Calculated properties

Co5Fe (space group Cm)
functional: PBEsol
remark: doubtful
density of states within about 0.4 eV of the Fermi level: 1.119 states/eV per atom
spin polarisation near the Fermi level: -35.06 %

ordered Ge0.2Si0.8 (space group C2/m)
functional: HSE06@PBE
calculated smallest direct gap: 1.506 eV

CdCuBe4 (space group F-43m), neutral point defect v_{Cu}, cell size N_atoms = 24
functional: WC
remark: doubtful
density of states within about 0.4 eV of the Fermi level: 0.145 states/eV per atom

indium antimonide(110) surface, slab thickness = 9.2 Å
functional: PBEsol
mean distance to the nearest neighbour: 2.804 Å
distance between the film's outermost nuclei: 7.538 Å
shortest distance between two atoms: 2.792 Å